Crystal & Case & Functional & Remark & Segregation energy relative to a substitutional site in bulk Rh (negative = favorable segregation) [eV] \\
\hline
Co solute at the fcc Rh Σ5 (001) twist grain boundary & replacing the most tightly squeezed rhodium atom, one solute atom for every 0.72 nm² & r2SCAN & this method missed its lab check & -0.14 \\